HSE06 hybrid DFT predicts that NaCuIn2S4 [I-4] has a theoretical bandgap of 1.84 eV.
r2SCAN meta-GGA predicts that Na2MgGeO4 [Pc] has a bulk modulus B0 of 75 GPa.